DFT results

We ran r²SCAN ΔSCF on r²SCAN+rVV10 geometries on a C atom (in C4H12N, which has no bond to the surface; bonded to 3 H and C; one of 2 alike) of reacted HNEt2 (turned into C4H12N (with H from the slab, with no bond to the surface)) on silanol-terminated SiO₂ (α-cristobalite, (101) face) with 4.9 single ≡Si–OH sites per nm² (0.61 nm⁻² coverage) (remark: its lab check passed, but had no case like this; other products may be lower) and found that its C 1s BE (vs. E_vac of the adsorbate-free surface, one-point calibration to experiment) is 290.92 eV. We ran r²SCAN with semicore states on an O atom (bonded to 1 In, 1 Ga and 1 Zn at 1.84 to 2.09 Å) in amorphous InGaZnO4 of low density (4.75 g/cm³) (defect-free, quenched sample 7) (remark: such values missed their lab check; a learned potential made the glass) and found that its ¹⁷O quadrupole coupling C_Q (eQV_zz/h) is 4.84 MHz. When one N2 molecule in HfO₂ (amorphous) (most stable location in one simulation box, center-to-nearest-atom distance in undisturbed glass: 1.79 Å, shortest contact: N···O 2.26 Å) is calculated with r²SCAN on r²SCAN+rVV10 geometries (remark: not checked against measurements; a learned potential made the glass; bonds of the glass change; for the intact gas, which may also react with the glass), the solution energy (relative to the free gas, negative if bound) is 2.25 eV. We ran ωB97M-V//PBE0-D3(BJ) on the gas-phase reaction SiCl3(NiPr2) → SiCl3(NHiPr) + propene (remark: not checked against measurements) and found that its one-step activation enthalpy at 298 K is 284.9 kJ mol⁻¹, its ΔG^‡ for one step at 298 K, 1 bar is 281 kJ mol⁻¹, its ΔG^‡ for one step at 500 K, 1 bar is 279 kJ mol⁻¹ and its ΔG^‡ for one step at 700 K, 1 bar is 277 kJ mol⁻¹. We ran PBEsol on rescaled r²SCAN geometries on Br in an interstitial position in Ru [P6₃/mmc] (p(HBr) = p(H₂) = 1 bar, assuming no compound formation) (remark: not checked against measurements; the small cell strains the interstitial, raising its energy) and found that its common logarithm of the equilibrium Br-to-host atom ratio in solid solution at 100 °C is -139.9, its common logarithm of the equilibrium Br-to-host atom ratio in solid solution at 400 °C is -80.1 and its common logarithm of the equilibrium Br-to-host atom ratio in solid solution at 800 °C is -52.3. When the reaction SnH4(g) + H* → SnH3* + H2(g) (exchange with a surface group; the molecule's Sn atom gives one of its own H atoms to the leaving group, and takes the surface's) at a surface Si atom on H-covered Si(001)-2×1 (lateral cell area of 2.36 nm²) is calculated with rev-vdW-DF2//r²SCAN+rVV10 (remark: not checked against measurements), the activation energy from the adsorbed state is 1.88 eV, the E_TS − E(separated reactants) is 1.66 eV, the reverse activation energy from the adsorbed products is 2.20 eV and the overall kinetic barrier for reaction and desorption (largest cumulative climb between any state and a later one) is 1.88 eV.